Simulation summary

[r²SCAN+rVV10 with HSE06 band edges] caesium hexachlorogermanate in Fm-3m, Ga substitutional on Ge: (+1/0) defect level above the top of the valence band = 1.03 eV, (+1/0) defect level below the bottom of the conduction band = 2.44 eV, (0/−1) defect level above the top of the valence band = 1.23 eV, (0/−1) defect level below the bottom of the conduction band = 2.23 eV
[DFT-HSE06] CuAu-type InGaAs2, C–Zn defect pair (C_{As}–Zn_{Ga}), ordered alloy structure (remark: at or just beyond a band edge in HSE06): (−1/−2) defect level above the top of the valence band = -0.09 eV, (−1/−2) defect level below the bottom of the conduction band = 0.71 eV
[r²SCAN with HSE06 band edges] In(NO3)3 in Cc, F on O's site, site 4a at 0.04 0.33 0.81: (+1/0) defect level above the top of the valence band = 1.91 eV, (+1/0) defect level below the bottom of the conduction band = 3.39 eV, (0/−1) defect level above the top of the valence band = 2.76 eV, (0/−1) defect level below the bottom of the conduction band = 2.54 eV
[DFT-HSE06] t-aluminum trifluoride, Cl substitutional on F, 8j, frac. coords. 0.12 0.12 0.09: (+2/+1) defect level above the top of the valence band = 0.36 eV, (+2/+1) defect level below the bottom of the conduction band = 9.66 eV, (+1/0) defect level above the top of the valence band = 1.76 eV, (+1/0) defect level below the bottom of the conduction band = 8.27 eV
[DFT-HSE06] zinc-blende SiGe in F-43m, Ga on Si's site next to interstitial F, an ordered alloy (remark: Ga_Si–F_i(0) can rearrange into a lower defect; Ga_Si–F_i can rearrange into a lower defect): (0/−2) defect level above the top of the valence band = 0.76 eV, (0/−2) defect level below the bottom of the conduction band = 0.33 eV
[DFT-HSE06] anatase TiO2 in I41/amd, F on O's site next to a vacancy of Ti (remark: the host may rearrange around F_O–v_Ti(+2); the host may rearrange around F_O–v_Ti(+1)): (+2/+1) defect level above the top of the valence band = 0.77 eV, (+2/+1) defect level below the bottom of the conduction band = 2.88 eV
[DFT-HSE06] AgZn3InS5 in P1, In antisite on the Zn site, 1a site at (0.0, 0.19, 0.59): (+1/0) defect level above the top of the valence band = 2.37 eV, (+1/0) defect level below the bottom of the conduction band = 0.03 eV
[DFT-HSE06] hexagonal boron nitride, K substitutional on B (remark: further charges may be stable): (+1/0) defect level above the top of the valence band = 0.50 eV, (+1/0) defect level below the bottom of the conduction band = 5.02 eV, (0/−1) defect level above the top of the valence band = 2.25 eV, (0/−1) defect level below the bottom of the conduction band = 3.27 eV, (−1/−2) defect level above the top of the valence band = 3.60 eV, (−1/−2) defect level below the bottom of the conduction band = 1.92 eV
[r²SCAN with HSE06 band edges] KAgO in I4/mmm, F on O's site: (+1/0) defect level above the top of the valence band = 1.92 eV, (+1/0) defect level below the bottom of the conduction band = 1.02 eV, (0/−1) defect level above the top of the valence band = 2.32 eV, (0/−1) defect level below the bottom of the conduction band = 0.62 eV
[DFT-HSE06] Ge5Si11 in P1, vacant Ge site, 1a site at (0.49, 0.43, 0.69) (remark: further charges may be stable): (+1/0) defect level above the top of the valence band = 0.11 eV, (+1/0) defect level below the bottom of the conduction band = 0.97 eV, (0/−1) defect level above the top of the valence band = 0.71 eV, (0/−1) defect level below the bottom of the conduction band = 0.37 eV
[DFT-HSE06] fluorite calcium difluoride, interstitial Cu: (+2/+1) defect level above the top of the valence band = 3.22 eV, (+2/+1) defect level below the bottom of the conduction band = 6.23 eV, (+1/0) defect level above the top of the valence band = 7.51 eV, (+1/0) defect level below the bottom of the conduction band = 1.93 eV, (0/−1) defect level above the top of the valence band = 7.67 eV, (0/−1) defect level below the bottom of the conduction band = 1.78 eV
[DFT-HSE06] BaYAgSe3 in Cmcm, Fe substitutional on Y: (0/−1) defect level above the top of the valence band = 0.37 eV, (0/−1) defect level below the bottom of the conduction band = 1.70 eV